Calculated properties

compound	case	theory	remark	result
amorphous In-Zn-O with In:Zn = 5:1	O atom (bonded to 4 In; 3.04 Å from the defect) at an O vacancy (charge 0; the missing O was bonded to 3 In; nearest metals In at 1.8 Å, In at 1.9 Å, In at 2.4 Å, Zn at 3.0 Å and In at 3.8 Å)	r2SCAN meta-GGA	such values missed their lab check; a learned potential made the glass	C_Q (e²qQ/h) of ¹⁷O -2.16 MHz; EFG tensor asymmetry 0.73
amorphous In-Ga-O with In:Ga = 1:2	O atom (bonded to 1 In and 2 Ga at 1.83 to 2.12 Å) (the higher in coupling of 2 such), quenched structure 3, no defects	HSE06 on r2SCAN geometries	such values missed their lab check; a learned potential made the glass	C_Q (e²qQ/h) of ¹⁷O 5.05 MHz
amorphous InGaZnO_x (In/Ga/Zn molar ratio 1/2/1)	O atom (bonded to 1 In, 2 Ga and 1 Zn; 2.54 Å from the defect) at interstitial H (charge +1; as a hydroxyl; nearest metals Zn at 2.3 Å, In at 2.4 Å, Ga at 2.6 Å, In at 2.6 Å and Ga at 2.8 Å)	r2SCAN meta-GGA	such values missed their lab check; a learned potential made the glass	C_Q (e²qQ/h) of ¹⁷O 2.19 MHz; EFG tensor asymmetry 0.73
amorphous In-Ga-O with In:Ga = 1:1	O atom (bonded to 2 In and 1 Ga; 3.82 Å from the defect) at interstitial H (charge -1; as a hydroxyl; nearest metals Ga at 2.4 Å, Ga at 2.6 Å, Ga at 2.6 Å, In at 2.7 Å and In at 3.4 Å)	HSE06 on r2SCAN geometries	such values missed their lab check; a learned potential made the glass; metals trap two of the electrons, and in HSE06 such forms are almost never as stable as charge +1	C_Q (e²qQ/h) of ¹⁷O 4.01 MHz
amorphous In-Ga oxide (In:Ga = 3:1)	O atom (bonded to 3 In; 2.37 Å from the defect) at an O vacancy with one H 2.3 Å away (charge -1; as H on metal; the missing O was bonded to 3 In; the metals nearest to the vacant site are In at 1.3 Å, In at 2.0 Å, In at 2.5 Å, In at 3.7 Å and In at 3.8 Å)	LAK on r2SCAN geometries	such values missed their lab check; a learned potential made the glass; the structure isn't a minimum in HSE06; it may ionize in a larger cell; metals trap two of the electrons, and in HSE06 such forms are almost never as stable as charge +1	C_Q (e²qQ/h) of ¹⁷O 3.44 MHz
amorphous InGaZnO_x (In/Ga/Zn molar ratio 3/1/1)	O atom (bonded to 2 In and 2 Ga; to 2 In and 1 Ga without the defect; 3.44 Å from the defect) at interstitial H (charge +1; as a hydroxyl; nearest metals Zn at 2.3 Å, In at 2.6 Å, In at 2.6 Å, In at 2.6 Å and In at 3.0 Å)	HSE06 on r2SCAN geometries	such values missed their lab check; a learned potential made the glass; the structure isn't a minimum in HSE06; includes a lasting rearrangement of the glass	C_Q (e²qQ/h) of ¹⁷O -3.96 MHz
Ga₂O₃ in the amorphous phase	O atom (neighbours Ga at 1.86 Å (which has 4 O), Ga at 1.87 Å (4 O), Ga at 1.92 Å (4 O); 2.36 Å from the defect) at an O vacancy (charge 0; the missing O was bonded to 3 Ga; nearest metals Ga at 1.6 Å, Ga at 1.8 Å, Ga at 2.1 Å, Ga at 3.1 Å and Ga at 3.3 Å)	LAK on r2SCAN geometries	such values missed their lab check; a learned potential made the glass	C_Q (e²qQ/h) of ¹⁷O 6.09 MHz; EFG tensor asymmetry 0.46
amorphous In-Zn oxide (In:Zn = 1:2)	O atom (bonded to 2 In and 2 Zn at 1.92 to 2.58 Å), defect-free, quenched sample 4	HSE06 on r2SCAN geometries	such values missed their lab check; a learned potential made the glass	C_Q (e²qQ/h) of ¹⁷O 3.30 MHz
amorphous InGaZnO_x (In/Ga/Zn molar ratio 2/1/3)	O atom (bonded to 2 In and 1 Ga; 2.83 Å from the defect) at interstitial H (charge -1; as a hydroxyl; nearest metals Zn at 2.4 Å, Ga at 2.5 Å, Ga at 2.5 Å, Ga at 2.6 Å and Zn at 3.3 Å)	HSE06 on r2SCAN geometries	such values missed their lab check; a learned potential made the glass; metals trap two of the electrons, and in HSE06 such forms are almost never as stable as charge +1; includes a lasting rearrangement of the glass; the sign means little, as η is near 1	C_Q (e²qQ/h) of ¹⁷O -5.29 MHz
amorphous In-Ga-O with In:Ga = 2:1	O atom (bonded to 2 In and 1 Ga at 1.83 to 2.23 Å), quenched structure 7, no defects	r2SCAN meta-GGA	such values missed their lab check; a learned potential made the glass	C_Q (e²qQ/h) of ¹⁷O 5.32 MHz; EFG tensor asymmetry 0.35
amorphous In-Ga-O with In:Ga = 1:5	O atom (bonded to 2 Ga at 1.81 to 1.83 Å) (the higher in coupling of 2 such), quenched structure 6, no defects	r2SCAN meta-GGA	such values missed their lab check; a learned potential made the glass	C_Q (e²qQ/h) of ¹⁷O 5.62 MHz; EFG tensor asymmetry 0.69
amorphous In-Zn oxide (In:Zn = 2:1)	O atom (bonded to 3 In and 1 Zn at 2.07 to 2.25 Å), defect-free, quenched sample 3	r2SCAN meta-GGA	such values missed their lab check; a learned potential made the glass	C_Q (e²qQ/h) of ¹⁷O -2.29 MHz; EFG tensor asymmetry 0.34
amorphous In-Zn oxide (In:Zn = 1:1)	O atom (bonded to 3 In; 2.84 Å from the defect) at an O vacancy holding two H (charge 0; as two H on metals; the missing O was bonded to 3 In and 1 Zn; nearest metals Zn at 1.9 Å, In at 2.1 Å, In at 2.2 Å, In at 2.8 Å and In at 3.0 Å)	LAK on r2SCAN geometries	such values missed their lab check; a learned potential made the glass	C_Q (e²qQ/h) of ¹⁷O 3.34 MHz
amorphous In-Zn oxide (In:Zn = 1:3)	O atom (bonded to 4 Zn at 1.90 to 2.07 Å), defect-free, quenched sample 5	r2SCAN meta-GGA	such values missed their lab check; a learned potential made the glass; the sign means little, as η is near 1	C_Q (e²qQ/h) of ¹⁷O 1.99 MHz; EFG tensor asymmetry 1
amorphous Ga-Zn-O with Ga:Zn = 2:1	O atom (bonded to 2 Ga and 1 Zn; 3.42 Å from the defect) at interstitial H (charge +1; as a hydroxyl; nearest metals Ga at 2.3 Å, Zn at 2.6 Å, Zn at 2.6 Å, Ga at 3.0 Å and Zn at 3.3 Å)	HSE06 on r2SCAN geometries	such values missed their lab check; a learned potential made the glass	C_Q (e²qQ/h) of ¹⁷O 5.89 MHz
amorphous Ga-Zn-O with Ga:Zn = 5:1	O atom (bonded to 3 Ga at 1.84 to 1.90 Å), quenched structure 3, no defects	HSE06 on r2SCAN geometries	such values missed their lab check; a learned potential made the glass	C_Q (e²qQ/h) of ¹⁷O 5.82 MHz
amorphous InGaZnO_x (In/Ga/Zn molar ratio 3/2/1)	O atom (bonded to 1 In and 2 Ga at 1.80 to 2.17 Å), quenched structure 7, no defects	r2SCAN meta-GGA	such values missed their lab check; a learned potential made the glass	C_Q (e²qQ/h) of ¹⁷O 4.28 MHz; EFG tensor asymmetry 0.75
amorphous Ga-Zn-O with Ga:Zn = 1:2	O atom (bonded to 2 Ga and 1 Zn; to 2 Ga and 2 Zn without the defect; 3.00 Å from the defect) at an O vacancy with one H 3.9 Å away (charge -1; as H on metal; the missing O was bonded to 1 Ga and 3 Zn; the metals nearest to the vacant site are Zn at 1.5 Å, Zn at 1.6 Å, Zn at 1.8 Å, Zn at 2.0 Å and Zn at 3.3 Å)	r2SCAN meta-GGA	such values missed their lab check; a learned potential made the glass; metals trap two of the electrons, and in HSE06 such forms are almost never as stable as charge +1	C_Q (e²qQ/h) of ¹⁷O 4.73 MHz; EFG tensor asymmetry 0.40
amorphous InGaZnO_x (In/Ga/Zn molar ratio 1/4/1)	O atom (bonded to 2 In and 2 Ga; to 1 In and 2 Ga without the defect; 3.41 Å from the defect) at an O vacancy holding one H (charge -1; as H on metal; the missing O was bonded to 1 In, 2 Ga and 1 Zn; nearest metals Zn at 2.1 Å, In at 2.2 Å, Ga at 2.2 Å, Ga at 2.8 Å and Zn at 3.1 Å)	LAK on r2SCAN geometries	such values missed their lab check; a learned potential made the glass; it may ionize in a larger cell; metals trap two of the electrons, and in HSE06 such forms are almost never as stable as charge +1	C_Q (e²qQ/h) of ¹⁷O 3.55 MHz
amorphous In-Ga-Zn oxide (In:Ga:Zn = 1:1:2)	O atom (bonded to 1 In and 2 Ga; 3.41 Å from the defect) at an O vacancy with one H 3.1 Å away (charge -1; as H on metal; the missing O was bonded to 2 Ga and 1 Zn; the metals nearest to the vacant site are In at 1.8 Å, Zn at 2.1 Å, Ga at 2.7 Å, In at 3.0 Å and Ga at 3.1 Å)	r2SCAN meta-GGA	such values missed their lab check; a learned potential made the glass; it may ionize in a larger cell; metals trap two of the electrons, and in HSE06 such forms are almost never as stable as charge +1	C_Q (e²qQ/h) of ¹⁷O -3.38 MHz; EFG tensor asymmetry 0.72
amorphous In-Ga-Zn oxide (In:Ga:Zn = 2:1:2)	O atom (bonded to 2 In and 2 Zn; 3.50 Å from the defect) at interstitial H (charge +1; as a hydroxyl; nearest metals Zn at 2.5 Å, Zn at 2.6 Å, In at 2.8 Å, In at 2.8 Å and In at 3.2 Å)	HSE06 on r2SCAN geometries	such values missed their lab check; a learned potential made the glass; includes a lasting rearrangement of the glass	C_Q (e²qQ/h) of ¹⁷O 2.18 MHz
amorphous Ga-Zn-O with Ga:Zn = 1:5	O atom (bonded to 2 Ga and 2 Zn; 2.91 Å from the defect) at an O vacancy holding one H (charge +1; as H on metal; the missing O was bonded to 1 Ga and 2 Zn; nearest metals Ga at 1.8 Å, Zn at 1.9 Å, Zn at 2.4 Å, Zn at 3.3 Å and Zn at 3.6 Å)	LAK on r2SCAN geometries	such values missed their lab check; a learned potential made the glass	C_Q (e²qQ/h) of ¹⁷O -2.31 MHz
amorphous In-Ga-Zn oxide (In:Ga:Zn = 1:3:2)	O atom (bonded to 1 In and 2 Ga; 3.74 Å from the defect) (the lower in coupling of 2 such) at interstitial H (charge +1; as a hydroxyl; nearest metals Ga at 2.4 Å, In at 2.5 Å, In at 2.5 Å, Zn at 2.7 Å and Ga at 2.9 Å)	HSE06 on r2SCAN geometries	such values missed their lab check; a learned potential made the glass	C_Q (e²qQ/h) of ¹⁷O 4.56 MHz
a-InGaZnO₄ at a low density of 5.53 g/cm³	O atom (bonded to 2 In and 1 Zn; 3.10 Å from the defect) at an O vacancy holding two H (charge 0; as two H on metals; the missing O was bonded to 3 In and 1 Ga; nearest metals Ga at 1.9 Å, In at 2.3 Å, In at 2.4 Å, In at 2.8 Å and Zn at 3.3 Å)	HSE06 on r2SCAN geometries	such values missed their lab check; a learned potential made the glass; includes a lasting rearrangement of the glass	C_Q (e²qQ/h) of ¹⁷O 4.38 MHz
amorphous Ga-Zn-O with Ga:Zn = 1:1	O atom (bonded to 1 Ga and 2 Zn at 1.78 to 1.92 Å), quenched structure 4, no defects	HSE06 on r2SCAN geometries	such values missed their lab check; a learned potential made the glass; the sign means little, as η is near 1	C_Q (e²qQ/h) of ¹⁷O 3.99 MHz
amorphous InGaZnO_x (In/Ga/Zn molar ratio 1/1/4)	O atom (bonded to 2 In and 2 Zn at 2.00 to 2.20 Å), quenched structure 6, no defects	HSE06 on r2SCAN geometries	such values missed their lab check; a learned potential made the glass	C_Q (e²qQ/h) of ¹⁷O 2.47 MHz
amorphous InGaZnO_x (In/Ga/Zn molar ratio 4/1/1)	O atom (bonded to 2 In and 1 Ga; 3.77 Å from the defect) at interstitial H (charge -1; as a hydroxyl; nearest metals In at 2.6 Å, In at 2.7 Å, In at 2.7 Å, In at 3.0 Å and In at 3.1 Å)	LAK on r2SCAN geometries	such values missed their lab check; a learned potential made the glass; it may ionize in a larger cell; metals trap two of the electrons, and in HSE06 such forms are almost never as stable as charge +1	C_Q (e²qQ/h) of ¹⁷O 4.97 MHz
amorphous In-Zn-O with In:Zn = 1:5	O atom (bonded to 4 Zn; 3.45 Å from the defect) at an O vacancy (charge +2; the missing O was bonded to 1 In and 3 Zn; nearest metals Zn at 2.0 Å, Zn at 2.2 Å, Zn at 2.5 Å, In at 2.6 Å and In at 3.3 Å)	HSE06 on r2SCAN geometries	such values missed their lab check; a learned potential made the glass	C_Q (e²qQ/h) of ¹⁷O -1.35 MHz
amorphous InGaZnO_x (In/Ga/Zn molar ratio 5/1/3)	O atom (bonded to 3 In; 3.78 Å from the defect) at interstitial H (charge +1; as a hydroxyl; nearest metals Zn at 2.4 Å, Ga at 2.4 Å, In at 2.4 Å, In at 2.5 Å and Zn at 2.6 Å)	LAK on r2SCAN geometries	such values missed their lab check; a learned potential made the glass	C_Q (e²qQ/h) of ¹⁷O 4.16 MHz